Mg2Ni10AsP3 (C2)
functional: r2SCAN
crystallographic density D$_x$: 6.749 g/cm3
nearest-neighbor distance averaged over all atoms: 2.245 angstrom
lattice constant a: 7.327 angstrom
b lattice parameter: 8.828 angstrom
unit cell dimension c: 6.941 angstrom
conventional-cell β: 118.3 degrees